{"compound": "tetragonal MgZnS2", "space_group": "P-4m2", "system": "(001) plane strained biaxially by +2%", "method": "OFR2", "total energy per atom referenced to zero strain [meV per atom]": 3.052, "mean in-plane stress σ∥ (positive = tensile) [GPa]": 1.379}
{"compound": "orthorhombic TiSi3C4", "space_group": "Pmm2", "system": "(001) plane strained biaxially by +0.5%", "method": "r2SCAN+D3(BJ)-ATM", "total energy per atom referenced to zero strain [meV per atom]": 0.599, "mean in-plane stress σ∥ (positive = tensile) [GPa]": 1.751}